compound; space group; functional; g(E_F) [per eV per atom]
Ti2HfAs; Cmcm; r²SCAN; 0.59
Sn2MgLa; I-42m; r²SCAN; 0.16
MoNb3; P4/mmm; r²SCAN; 1.16
InZn2Au2Sr; P-3m1; r²SCAN; 0.34
Ga5Ir6Ti; Immm; r²SCAN; 0.27
CaCu5-type Co5Th; -; r²SCAN; 0.92
Sn2V; I4/mcm; r²SCAN; 0.32
Ga2Ni; Fm-3m; r²SCAN; 0.39
AlFeCr; I4mm; r²SCAN; 0.67
GaIr2Ti2Li2Si; P-4m2; r²SCAN; 0.93
AuLaSb; P63/mmc; r2SCAN+rVV10; 0.036
Rh3ZrSc2; P4/mmm; r²SCAN; 0.64
CaFeRhGe2; I-4m2; r²SCAN; 0.37
CdCu4Ho; F-43m; r²SCAN; 0.43
SnPt2La6; Immm; r²SCAN; 0.93
Sc3BiSb2; C2/c; r2SCAN+rVV10; 0.15
GaZnMg2Sr; I4mm; r²SCAN; 0.63
Al7Mg2La3; R-3m; r²SCAN; 0.37
Zn2Y2Te; R-3m; r²SCAN; 0.77
Pt9V2Ti; P4/mmm; r²SCAN; 0.68
TlPr2; Pmmn; r²SCAN; 0.59
Ba2CaAu2; P4/mbm; r²SCAN; 0.73
Al3Ru; Cmcm; r²SCAN; 0.36
Cu3Pd5; Fmmm; r²SCAN; 0.71
BiVTi; I4/mmm; r2SCAN+rVV10; 0.72
IrFeZn2O6; P21/c; r2SCAN+U; 0.11
ordered Hf0.5Zr1.5Cu; P4mm; r²SCAN; 0.48
InSbSe4; P2/m; r2SCAN+rVV10; 0.10
Zn3SrRb2F12; R-3m; r²SCAN; 0.23
Ag5Mg12La2; R-3m; r²SCAN; 0.53
Ga9ZnMg2; P4/mmm; r²SCAN; 0.31
Cu3PdLa2As4; P-4m2; r²SCAN; 0.28